DFT results

Task: estimate the LAK with a full core hole on r2SCAN geometries result for an O atom (neighbours Ga at 1.82 Å (which has 4 O), Zn at 1.96 Å (5 O), Zn at 1.98 Å (4 O)) in InGaZnO₄ in the amorphous phase (defect-free, quenched sample 8, rearranged to a lower form, 1 eV broadening, energy scale calibrated to ZnO's measured peak) (remark: not checked against measurements; a learned potential made the glass).
Answer: peak cross-section of the O K-edge absorption (1st of 4 peaks) 0.92 Mb, peak cross-section of the O K-edge absorption (2nd of 4 peaks) 0.81 Mb, peak cross-section of the O K-edge absorption (3rd of 4 peaks) 0.80 Mb and peak cross-section of the O K-edge absorption (4th of 4 peaks) 0.46 Mb

Q: What does r2SCAN with half a core hole give for an O atom (of a hydroxyl; neighbours Zn at 1.96 Å (which has 5 O), Zn at 2.05 Å (4 O), In at 2.25 Å (5 O); H at 0.976 Å; 0.98 Å from the defect) at interstitial H (charge +1; as a hydroxyl; nearest metals Zn at 2.3 Å, Zn at 2.5 Å, In at 2.7 Å, Zn at 2.7 Å and In at 2.9 Å) in amorphous In-Zn oxide (In:Zn = 1:1) (1 eV broadening, energy scale calibrated to ZnO's measured peak) (remark: not checked against measurements; a learned potential made the glass; includes a lasting rearrangement of the glass)?
A: The peak cross-section of the O K-edge absorption (1st of 3 peaks) is 1.43 Mb, the peak cross-section of the O K-edge absorption (2nd of 3 peaks) is 0.64 Mb and the peak cross-section of the O K-edge absorption (3rd of 3 peaks) is 0.43 Mb.

Task: estimate the r2SCAN with half a core hole result for an O atom (neighbours Ga at 1.89 Å (which has 4 O), Zn at 1.97 Å (5 O), Zn at 2.06 Å (4 O), In at 2.63 Å (6 O); 2.02 Å from the defect) at an O vacancy (charge +2; the missing O was bonded to 2 In and 2 Zn; nearest metals Zn at 2.0 Å, In at 2.4 Å, In at 2.4 Å, Zn at 3.0 Å and Ga at 3.4 Å) in non-crystalline In–Ga–Zn oxide with [In]:[Ga]:[Zn] = 1:1:2 (1 eV broadening, energy scale calibrated to ZnO's measured peak) (remark: not checked against measurements; a learned potential made the glass; includes a lasting rearrangement of the glass).
Answer: peak cross-section of the O K-edge absorption (the only peak) 1.15 Mb

Q: What does LAK with a full core hole on r2SCAN geometries give for an O atom (neighbours Zn at 1.93 Å (which has 4 O), Zn at 1.94 Å (4 O), Zn at 2.05 Å (4 O), In at 2.26 Å (5 O)) in amorphous oxide of In and Zn in the atomic ratio 1:3 (defect-free, quenched sample 1, 1 eV broadening, energy scale calibrated to ZnO's measured peak) (remark: not checked against measurements; a learned potential made the glass)?
A: The peak cross-section of the O K-edge absorption (1st of 4 peaks) is 1.03 Mb, the peak cross-section of the O K-edge absorption (2nd of 4 peaks) is 0.91 Mb, the peak cross-section of the O K-edge absorption (3rd of 4 peaks) is 0.40 Mb and the peak cross-section of the O K-edge absorption (4th of 4 peaks) is 0.55 Mb.

Task: estimate the r2SCAN with a full core hole result for an O atom (neighbours Ga at 1.87 Å (which has 4 O), In at 2.13 Å (5 O), In at 2.16 Å (5 O)) in amorphous In-Ga-Zn oxide (In:Ga:Zn = 3:1:1) (defect-free, quenched sample 4, 1 eV broadening, energy scale calibrated to ZnO's measured peak) (remark: not checked against measurements; a learned potential made the glass).
Answer: peak cross-section of the O K-edge absorption (1st of 3 peaks) 1.10 Mb, peak cross-section of the O K-edge absorption (2nd of 3 peaks) 0.49 Mb and peak cross-section of the O K-edge absorption (3rd of 3 peaks) 0.46 Mb

Task: estimate the r2SCAN with a full core hole result for an O atom (neighbours Ga at 1.76 Å (which has 4 O), Ga at 1.84 Å (4 O), Ga at 2.31 Å (5 O); 2.77 Å from the defect) at an O vacancy (charge +2; the missing O was bonded to 3 Ga; nearest metals Ga at 2.1 Å, Ga at 2.4 Å, Ga at 3.0 Å, Ga at 3.2 Å and Ga at 3.5 Å) in amorphous Ga2O3 (1 eV broadening, energy scale calibrated to ZnO's measured peak) (remark: not checked against measurements; a learned potential made the glass; the structure isn't a minimum in HSE06; includes a lasting rearrangement of the glass).
Answer: peak cross-section of the O K-edge absorption (1st of 2 peaks) 1.09 Mb and peak cross-section of the O K-edge absorption (2nd of 2 peaks) 0.65 Mb

Q: What does r2SCAN with half a core hole give for an O atom (of a hydroxyl; neighbours Zn at 1.96 Å (which has 4 O), Zn at 2.01 Å (4 O), In at 2.36 Å (5 O); H at 0.980 Å; 0.98 Å from the defect) at interstitial H (charge +1; as a hydroxyl; nearest metals Zn at 2.3 Å, Zn at 2.4 Å, Zn at 2.5 Å, Zn at 2.6 Å and In at 2.7 Å) in non-crystalline In–Ga–Zn oxide with [In]:[Ga]:[Zn] = 1:1:4 (1 eV broadening, energy scale calibrated to ZnO's measured peak) (remark: not checked against measurements; a learned potential made the glass)?
A: The peak cross-section of the O K-edge absorption (1st of 2 peaks) is 1.67 Mb and the peak cross-section of the O K-edge absorption (2nd of 2 peaks) is 0.55 Mb.